Simulation summary

r²SCAN gives AlB2-type B2Nb (remark: without LO-TO splitting) a top optical phonon of 797 cm-1.

GGA-PBEsol predicts that NNbZr (P3m1) (in the unit cell of ZrWN) has a mean distance to the nearest neighbour of 2.167 Å and a mean distance from the Nb site to its 3 nearest neighbours of 2.150 Å.